Computed values

Task: estimate the r2SCAN result for KSrBiHfO6 [F-43m].
Answer: volume 14.1 Å³ per atom